| crystal | symmetry | system | functional | remark | result |
|---|---|---|---|---|---|
| Ba4PbBr10 | I4/m | - | AM05 | - | electron effective mass m* 1.38 m₀ |
| Ir3RhCo6 | P3m1 | - | HSE06 | doubtful: the cell isn't fully relaxed | ΔH_f -0.10 eV per atom |
| Na2Li2SrP2 | R-3m | - | MACE-MPA-0 (machine-learned potential) | - | cell volume per atom 21.1 Å³ per atom |
| Pb3Zn2Te5 | R-3m | - | PET-MAD-S 1.6 (machine-learned potential) | without LO-TO splitting | top zone-centre optical mode 125 1/cm |
| Sn3GaN | Cmcm | - | HSE06 | - | cell volume per atom 21.0 Å³ per atom |
| Zn2SiTe4 | I-42m | - | r²SCAN | doubtful | hole effective mass (harmonic mean over directions) 1.041 m₀ |
| NbFeSb | P6_3mc | - | r²SCAN | doubtful: the gap is so narrow that the bands may be inverted | hole effective mass (harmonic mean over directions) 0.358 m₀ |
| Ga2O6BrCl | R3m | - | r2SCAN0+SOC | - | calculated lowest direct bandgap 5.502 eV |
| Ir2NiCuAl4 | Amm2 | - | GGA-PBEsol | - | ΔH_f -0.69 eV per atom |
| La9Co2NiBi3 | P-3m1 | -1.2% [1-100] uniaxial strain | GGA-PBEsol | - | energy difference ΔE with respect to the unstrained lattice 0.753 meV atom⁻¹; uniaxial stress σ (positive in tension) -0.670 GPa |
| Al5Ga3P6Sb2 | Cm | - | PET-OMAD-S (machine-learned potential) | - | Debye temperature from elastic constants 372.9 K |
| MnCr3Te4 | P-42m | - | r²SCAN | - | magnetic moment 0.08 μB per atom |